DFT results

* outward B diffusion at Ru(10-10), absorbed B (up to 2.15 Å deep) to adsorbed, each in its lowest-energy site, 1.4 atoms/nm²: rev-vdW-DF2 (remark: not checked against measurements; a host atom moved far off its site) overall barrier (without zero-point energy) 0.80 eV, zero-point correction to the barrier -0.02 eV, rate prefactor (300 °C) 6.7e+12 s⁻¹
* (110) MgF2, ligand transfer F* + SnCl4 → Cl* + SnFCl3, which hands Cl to a top Mg atom (originally bonded to 5 F), A = 1.58 nm² per surface cell: RPBE//r2SCAN+rVV10 (remark: r2SCAN+rVV10 missed its lab check on barriers; a higher saddle may lie on the way; a lower path may exist; the product has a lower form; the saddle may be that of another motion) overall barrier (largest rise from any state to a later one, desorption included) 1.58 eV